Calculated properties

| crystal | symmetry | case | method | remark | DOS near EF (about ±0.4 eV) [states/eV per atom] | spin polarization near the Fermi level [%] | total spin moment per cell [μ_B] | largest local magnetic moment (spin contribution) [μ_B] |
|---|---|---|---|---|---|---|---|---|
| RuRh2Co2Al5 | Cm | substitutional iron on the aluminum site (next to 6 Al, 3 Co, 4 Rh and 1 Ru), 1 in 15 | DFT (PBEsol) | doubtful: it relaxed to a cell whose proportions differ from the given one's by over 8% | 0.311 | -2.95 | 4.463 | 2.995 |